Ru5Ta2MgB2 in P4/mbm, No. 127 by DFT-r2SCAN -> plasma frequency ωp 3.57 eV, square root of the mean-square Fermi velocity 3.52 ×10⁵ m/s, ρλ 15.3 ×10⁻¹⁶ Ω m², ħω_p,min 2.63 eV, maximum plasma frequency 4.95 eV, product of bulk resistivity and mean free path (ρ0λ) along the optimal axis 8.83 ×10⁻¹⁶ Ω m²
Ba3LaAg4 in Pm by DFT-r2SCAN -> plasma frequency ωp 2.35 eV, square root of the mean-square Fermi velocity 2.87 ×10⁵ m/s, ρλ 27.9 ×10⁻¹⁶ Ω m², ħω_p,min 2.11 eV, maximum plasma frequency 2.54 eV, product of bulk resistivity and mean free path (ρ0λ) along the optimal axis 24.0 ×10⁻¹⁶ Ω m²
Mg2Cu3Zn in P63/mmc by DFT-r2SCAN -> plasma frequency ωp 5.76 eV, square root of the mean-square Fermi velocity 7.12 ×10⁵ m/s, ρλ 11.7 ×10⁻¹⁶ Ω m², ħω_p,min 4.52 eV, maximum plasma frequency 6.30 eV, product of bulk resistivity and mean free path (ρ0λ) along the optimal axis 10.4 ×10⁻¹⁶ Ω m²
In4Ag2Sr in Pnma, No. 62 by DFT-r2SCAN -> plasma frequency ωp 4.19 eV, square root of the mean-square Fermi velocity 7.26 ×10⁵ m/s, ρλ 21.5 ×10⁻¹⁶ Ω m², ħω_p,min 3.41 eV, maximum plasma frequency 4.97 eV, product of bulk resistivity and mean free path (ρ0λ) along the optimal axis 15.2 ×10⁻¹⁶ Ω m²